Calculations on W2MoSi (space group Ama2) with PET-MAD-S 1.6 (machine-learned potential) yield a bulk modulus of 246 GPa.
Calculations on AlSiO3 (space group P-31m) with HISS yield a bulk modulus of 177 GPa.
With SevenNet-0 (machine-learned potential), we obtain for Cr2NiAu3Pd2 (space group Fmmm) a bulk modulus of 147 GPa.
Calculations on TiNb2Mo3 (space group P4/mmm) with PET-OMAD-S (machine-learned potential) yield a bulk modulus of 185 GPa.
With PET-OMAD-S (machine-learned potential), we obtain for Ti2MoGa (space group P4/mmm) a bulk modulus of 140 GPa.
With DFT (PBEsol), we obtain for MgLuCu2 (space group Fm-3m) a bulk modulus of 83 GPa.
Calculations on ScPt2In (space group P4/mmm) with r2SCAN meta-GGA yield a bulk modulus of 155 GPa.
With DFT (PBEsol), we obtain for Pb7SnTe8 (space group P4/mmm) a bulk modulus of 45 GPa.